Calculated properties

formula	space group	system	measured	method	remark	calculated energy band gap [eV]
orthorhombic AlWTiHf$_2$N$_5$	Imm2, orthorhombic	+2% uniaxial deformation along [010]	-	HLE17	-	0.00
tetragonal LaPt$_2$Ge$_2$	I4/mmm, tetragonal	using the UPt$_2$Ge$_2$ cell parameters	unstrained LaPt2Ge2 (P21/c): band gap 0 eV (a metal, no gap)	HSE06	-	0.00
tetragonal MgFeCu$_2$N	P4/mmm, tetragonal	-	-	PBEsol	-	0.00
trigonal MgCu$_5$S$_3$Te$_3$	P3m1, trigonal	-	-	r2SCAN	-	0.00
triclinic LaNa$_2$BiS$_4$	P$\bar{1}$, triclinic	-	-	r2SCANh	-	3.21
cubic argon	Im$\bar{3}$m, cubic	external pressure of 2 GPa	Ar (solid, Fm-3m) at ambient pressure: band gap 14.17 eV (exciton absorption spectrum)	DD-RSH-CAM	-	14.54
trigonal AuPd$_2$SnBi	P3m1, trigonal	-	-	HSE06	-	0.00
hexagonal TaZrSe$_2$	P6$_3$/mmc, hexagonal	-	-	BEEF-vdW	-	0.00
ζ′-Au$_5$Sn	-	[0001], [1$\bar{1}$00] shear strain component = +1.5%	unstrained Au5Sn (R32): band gap 0 eV (a metal, no gap)	HSE06	-	0.00
rhombohedral Zn$_2$In$_2$S$_5$	R3m, rhombohedral	-	band gap 2.5 eV (IIIa, 300 K, direct, E perpendicular to c, reflection)	r2SCAN+D4	-	0.44
scheelite-type NaO$_4$I	-	-0.5% (001) biaxial strain	-	HSE06@PBE	-	3.93
monoclinic Tl$_2$PbZn$_2$S$_4$	C2/m, monoclinic	using the Cs$_2$PbZn$_2$S$_4$ cell parameters	-	HSE06	-	2.14
rhombohedral HgMg$_4$Se$_2$Te$_3$	R3m, rhombohedral	-	-	HSE06	-	1.56
monoclinic CaGe$_4$O$_9$	C2, monoclinic	-	-	evGW0@r2SCAN	-	6.05
orthorhombic Fe$_3$Pd$_3$Mn$_2$	Pmmm, orthorhombic	-	-	PBEsol+DMFT	not the ground state	0.00
tetragonal Sc$_5$Pt$_4$Sn	P4/mmm, tetragonal	-	-	MS-B86bl	-	0.00